Computed values

tetragonal Ga2In2NSb3 in P4mm
functional: GGA-PBEsol
remark: doubtful: the cells may differ in a second way, such as a distortion that only some of them made, so their differences needn't come from the stated change
density of states within about 0.2 eV of the Fermi level: 0.497 states/eV per atom

AgCo4Ni3 in P3m1
functional: optB88-vdW
density of states within about 0.2 eV of the Fermi level: 1.053 states/eV per atom
spin polarisation near the Fermi level: -67.75 %
largest spin moment on one atom: 1.647 μB